Calculated properties

We ran LDA on MgMnTe2 [Pmn21] (remark: not the ground state; doubtful: it includes the strain energy of another functional's geometry) and found that its formation enthalpy is -0.2 eV atom⁻¹.

When orthorhombic Pt₃Zn₃AlSn [Amm2] is calculated with PBE, the formation enthalpy is -0.4 eV atom⁻¹.

When hexagonal GaScBAs₃ [P6₃mc] is calculated with LDA (remark: doubtful: it includes the strain energy of another functional's geometry), the formation enthalpy is -0.1 eV atom⁻¹.

We ran SevenNet-0 (machine-learned potential) on CaLuAl4Ge4 [P2/m] and found that its formation enthalpy is -0.4 eV atom⁻¹.

We ran PET-OMat-S (machine-learned potential) on rhombohedral chromic sulfide (remark: not the ground state) and found that its formation enthalpy is -0.7 eV atom⁻¹. In experiments on Cr2S3 (phase not stated), the formation enthalpy is -432.3 kJ/mol, or -0.8961 eV/atom (298.15 K).

We ran r2SCAN+SOC on cubic Ca₃GeS [Pm3̄m] (remark: doubtful: it includes the strain energy of another functional's geometry) and found that its formation enthalpy is -1.1 eV atom⁻¹.

When monoclinic ordered NiGe₀.₅Si₀.₅ [P2₁/c] is calculated with WC, the formation enthalpy is -0.4 eV atom⁻¹.

We ran LDA on rhombohedral CdNiO₂ [R3̄m] and found that its formation enthalpy is -0.9 eV atom⁻¹.